Calculated properties

Sr2TiSnO6 [No. 123] / HSEsol / calculated lowest direct bandgap 3.736 eV
Sr3Ga [No. 225] / DFT (PBEsol) / c44 11.86 GPa / Poisson's ratio νH in the Hill approximation 0.355
SbVS4 [P-6m2] / rVV10 / density of states N(E) averaged over approximately EF ± 0.2 eV 0.492 states/eV per atom / spin polarization near the Fermi level -10.22 % / Hill shear modulus 14.77 GPa / aggregate Young's modulus Y (VRH) 39.48 GPa / c11 118.4 GPa / c12 34.93 GPa
LuCuSn [No. 186], +1.6% (10-10) biaxial strain / DFT (PBEsol) / density of states N(E) averaged over approximately EF ± 0.2 eV 0.154 states/eV per atom / strain-induced change in total energy 4.800 meV atom⁻¹ / mean in-plane normal stress in the tension-positive convention 2.550 GPa